DFT results

| crystal | method | remark | result |
|---|---|---|---|
| a-La0.5Sr0.5O1.25 | r²SCAN with HSE06's shift | a learned potential made the glass | theoretical Tauc gap 4.24 eV; refractive index at 633 nm 1.942 |
| a-Hf0.58La0.28Si0.08Ba0.06OxNy (N/(N+O) = 0.14) | r²SCAN with HSE06's shift | a learned potential made the glass | theoretical Tauc gap 4.14 eV; refractive index at 633 nm 2.100 |
| a-Al0.56Hf0.44OxNy (N/(N+O) = 0.5) | r²SCAN with HSE06's shift | a learned potential made the glass | theoretical Tauc gap 3.75 eV; refractive index at 633 nm 2.177 |
| amorphous Ge35Se65 | r²SCAN with HSE06's shift | a learned potential made the glass; this method failed a lab check: Tauc gap, between like materials | theoretical Tauc gap 1.35 eV |
| a-Si0.86Mg0.14OxNy (N/(N+O) = 0.69) | r²SCAN with HSE06's shift | a learned potential made the glass | theoretical Tauc gap 4.77 eV; refractive index at 633 nm 1.882 |
| a-Al0.49Si0.2Lu0.19Hf0.12O1.66 | r²SCAN with HSE06's shift | a learned potential made the glass | theoretical Tauc gap 5.97 eV; refractive index at 633 nm 1.765 |
| a-Zr0.55Hf0.21Ba0.17Sc0.07O1.795 | r²SCAN with HSE06's shift | a learned potential made the glass | theoretical Tauc gap 5.27 eV; refractive index at 633 nm 2.067 |
| amorphous Ti61Zr31Ta8 oxide | r²SCAN with HSE06's shift | a learned potential made the glass | theoretical Tauc gap 4.13 eV; refractive index at 633 nm 2.339 |
| a-Si0.7Al0.3O1.85 | r²SCAN with HSE06's shift | a learned potential made the glass | theoretical Tauc gap 6.64 eV; refractive index at 633 nm 1.517 |
| a-Al0.72Y0.28O1.5 | r²SCAN with HSE06's shift | a learned potential made the glass | theoretical Tauc gap 5.84 eV; refractive index at 633 nm 1.772 |
| a-Sn0.52Zn0.25Zr0.13W0.1O1.85 | r²SCAN with HSE06's shift | a learned potential made the glass | theoretical Tauc gap 3.40 eV; refractive index at 633 nm 2.048 |
| a-Si0.58Al0.42O1.79 | r²SCAN with HSE06's shift | a learned potential made the glass | theoretical Tauc gap 6.48 eV; refractive index at 633 nm 1.508 |
| a-Hf0.54Si0.35Sr0.11OxNy (N/(N+O) = 0.43) | r²SCAN with HSE06's shift | a learned potential made the glass | theoretical Tauc gap 3.79 eV; refractive index at 633 nm 2.121 |
| a-Ta0.11Te0.89O2.055 | r²SCAN with HSE06's shift | a learned potential made the glass | theoretical Tauc gap 3.62 eV; refractive index at 633 nm 2.200 |
| amorphous Ta78Si22 oxide | r²SCAN with HSE06's shift | a learned potential made the glass | theoretical Tauc gap 4.82 eV; refractive index at 633 nm 1.974 |
| a-Si0.51Sr0.23Al0.21B0.05O1.64 | r²SCAN with HSE06's shift | a learned potential made the glass | theoretical Tauc gap 6.36 eV; refractive index at 633 nm 1.556 |
| a-Si0.73B0.27OxNy (N/(N+O) = 0.64) | r²SCAN with HSE06's shift | a learned potential made the glass | theoretical Tauc gap 4.74 eV; refractive index at 633 nm 1.801 |
| amorphous Sb60As5Se35 | r²SCAN with HSE06's shift | a learned potential made the glass; this method failed a lab check: Tauc gap, between like materials | theoretical Tauc gap 0.444 eV |
| a-Sn0.53In0.2W0.18Al0.09O2.035 | r²SCAN with HSE06's shift | a learned potential made the glass | theoretical Tauc gap 3.40 eV; refractive index at 633 nm 2.064 |
| amorphous Ge32Te28Se22S18 | r²SCAN with HSE06's shift | a learned potential made the glass; this method failed a lab check: Tauc gap, between like materials | theoretical Tauc gap 1.07 eV |
| a-Si0.65P0.23Al0.12O2.055 | r²SCAN with HSE06's shift | a learned potential made the glass | theoretical Tauc gap 7.50 eV; refractive index at 633 nm 1.491 |
| a-Al0.8Mg0.2OxNy (N/(N+O) = 0.09) | r²SCAN with HSE06's shift | a learned potential made the glass | theoretical Tauc gap 4.69 eV; refractive index at 633 nm 1.700 |
| a-Ti0.6Si0.33Te0.07O2 | r²SCAN with HSE06's shift | a learned potential made the glass | theoretical Tauc gap 4.37 eV; refractive index at 633 nm 2.005 |
| amorphous Al54Ti33Ge13 oxide | r²SCAN with HSE06's shift | a learned potential made the glass | theoretical Tauc gap 4.14 eV; refractive index at 633 nm 1.920 |